Within optB88-vdW, F substituting for N (site 2 of 2) in orthorhombic MgSiN2 [Pna21] (1 in 16) (remark: doubtful: it includes the strain energy of another functional's geometry) is found to have a substitution energy of 0.89 eV.
Within MACE-MPA-0 (machine-learned potential), a lead-for-antimony substitution (Pb_Sb) in SbTeSe [C2/m, #12] (1 in 12) is found to have a substitution energy of -0.19 eV.
A nitrogen-for-oxygen substitution (N_O) in CaCuO₂ [P4/mmm, #123] (1 in 16) was studied in BEEF-vdW (remark: doubtful: it includes the strain energy of another functional's geometry), where its substitution energy equals 4.60 eV.
Si substituting for In (site 2 of 2) in KInBr3 [P-3] (1 in 8) was studied in SevenNet-0 (machine-learned potential), where its substitution energy equals 0.81 eV.
Within r²SCAN+rVV10, S substituting for Cr in C40 CrSi2 [P6222] (1 in 9) is found to have a substitution energy of 4.83 eV.
Ni substituting for Ir (8-fold site) in Hf4Ir3Cu [I4/mmm] (1 in 12) was studied in PET-OMat-S (machine-learned potential), where its substitution energy equals 1.31 eV.
Within N12, a tin-for-silicon substitution (Sn_Si) (site 1 of 2) in Hf₂NiSi₃ [Fmmm, #69] (1 in 18) (remark: doubtful: it includes the strain energy of another functional's geometry) is found to have a substitution energy of 2.44 eV.
An indium-for-palladium substitution (In_Pd) (4-fold site) in Y₂Pd₃RhGe₄ [C222, #21] (1 in 9) was studied in r2SCAN meta-GGA, where its substitution energy equals 1.52 eV.
Within r²SCAN+D3(BJ)-ATM, a phosphorus-for-arsenic substitution (P_As) in La₂Pt₃As [Fmmm, #69] (1 in 6) is found to have a substitution energy of -0.38 eV.
Within vdW-DF-C09, a zinc-for-mercury substitution (Zn_Hg) (site 1 of 3) in Cd₂Hg₅Te₇ [I4̄m2, #119] (1 in 10) (remark: doubtful: it includes the strain energy of another functional's geometry) is found to have a substitution energy of -0.38 eV.
Within DFT (PBEsol), a tellurium-for-selenium substitution (Te_Se) in CdSe [Fm3̄m, #225] (1 in 27) is found to have a substitution energy of 0.59 eV.
A zinc-for-gallium substitution (Zn_Ga) (site 1 of 2) in InCu₃Ga₄O₈ [Pmm2, #25] (1 in 8) was studied in MACE-MPA-0 (machine-learned potential), where its substitution energy equals 1.24 eV.